Computed values

Q: What does HSE06 give for rhombohedral Ca2RhIr3 (No. 166)?
A: The calculated Eg is 0.00 eV.